First-principles data

Compound; Symmetry; Case; Functional; Remark; Result
HfTi3O8; Immm; +1.5% biaxial strain in the (001) plane; DFT-PBEsol; -; "min. optical phonon freq. at Γ (imag. as negative) -140.9 1/cm; average high-frequency dielectric constant 7.137; directionally averaged long-wavelength refractive index 2.672"
Al₆N₅P; No. 8; -; DFT-PBEsol; -; average distance from the Al site to its first coordination shell 1.945 angstrom
MnFePtNi; P4mm; -1.5% biaxial strain in the (100) plane; MACE-MPA-0 (machine-learned potential); -; mean atomic volume 13.1 Å3/atom
SnZn₂S₃; No. 139; -; PET-MAD-S 1.6 (machine-learned potential); -; ΔHf -0.53 eV per atom
WMoSe₄; -; 2D slab, +1% biaxial strain in its plane; revTPSS; -; E_vac − E_CBM 3.98 eV
Sn₆C₅Ge; No. 25; -; PET-OMAD-S (machine-learned potential); -; mean atomic volume 17.5 Å3/atom
TiGeSiO₆; No. 3; -3.6% uniaxial strain along [001]; DFT-r2SCAN; -; "hole effective mass (harmonic mean over directions) 2.362 m_e; E_strained − E_unstrained 5.273 meV per atom; uniaxial stress (tension positive) -2.663 GPa"
sodium metasilicate; No. 36; -1% biaxial strain in the (010) plane; DFT-PBEsol; doubtful; hole effective mass (harmonic mean over directions) 3.161 m_e